DFT results

* lanthanum yttrium manganese silicide LaYMn4Si4 in P4/mmm, #123: DFT (r2SCAN) formation energy from the elements -0.6 eV per atom
* intermetallic Y3Pt in Pnma, #62: DFT (r2SCAN) formation energy from the elements -0.8 eV per atom
* TlHoTe4 in P4/nbm: DFT (r2SCAN) formation energy from the elements -0.8 eV per atom
* mercury indium telluride HgIn4Te3 in C2/m, #12: r²SCAN+rVV10 formation energy from the elements -0.2 eV per atom
* HgTiS2 in R-3m: r²SCAN+rVV10 formation energy from the elements -1.1 eV per atom
* cobalt indium oxide Co4InO8 in F-43m, #216: DFT (r2SCAN) formation energy from the elements -1.3 eV per atom
* magnesium cadmium zinc sulfide MgCdZn2S4 in Pc, #7: r²SCANh formation energy from the elements -1.1 eV per atom
* tetragonal CsN3: DFT (r2SCAN) formation energy from the elements -0.2 eV per atom; vs measured: formation enthalpy -9.92 kJ/mol
* Sc2Si2O7 in P21/c: DFT (r2SCAN) formation energy from the elements -3.4 eV per atom
* intermetallic Ti3Os2Zn in P4/mmm, #123: DFT (r2SCAN) formation energy from the elements -0.6 eV per atom
* LiClO4 in Cmcm, #63: r²SCAN+rVV10 formation energy from the elements -0.7 eV per atom; vs measured: LiClO4 (Pnma): formation enthalpy -380.7 kJ/mol (298 K)
* intermetallic Na5Bi2 in Ibam, #72: DFT (r2SCAN) formation energy from the elements -0.4 eV per atom
* calcium tin oxide Ca2Sn3O8 in C2/m, #12: r²SCANh formation energy from the elements -2.3 eV per atom
* Ga4GeSb2Se in I-42m, #121: DFT (r2SCAN) formation energy from the elements -0.3 eV per atom
* ordered Ga0.25Al0.75P in P-43m, #215: hybrid DFT (HSE06) formation energy from the elements -0.7 eV per atom
* Bi3Cu2Sb3O14 in R-3m: r²SCAN+rVV10 formation energy from the elements -1.4 eV per atom
* calcium zinc germanide Ca3ZnGe3 in C2/m, #12: DFT (r2SCAN) formation energy from the elements -0.7 eV per atom
* lanthanum palladium antimonide LaPd2Sb2 in P4/nmm, #129: DFT (r2SCAN) formation energy from the elements -1.0 eV per atom
* Ca2TmTaO6 in Imm2: DFT (r2SCAN) formation energy from the elements -3.4 eV per atom
* Heusler SnHfNi2: DFT (r2SCAN) formation energy from the elements -0.5 eV per atom
* scandium selenide Sc5Se2 in C2/c, #15: DFT (r2SCAN) formation energy from the elements -1.0 eV per atom
* lead tin sulfide Pb4SnS5 in I4/mmm, #139: hybrid DFT (HSE06) formation energy from the elements -0.5 eV per atom
* yttrium ruthenium telluride Y7Ru2Te2 in Imm2, #44: hybrid DFT (HSE06) formation energy from the elements -0.8 eV per atom
* titanium indium carbide Ti4InC2 in Cmcm, #63: DFT (r2SCAN) formation energy from the elements -0.7 eV per atom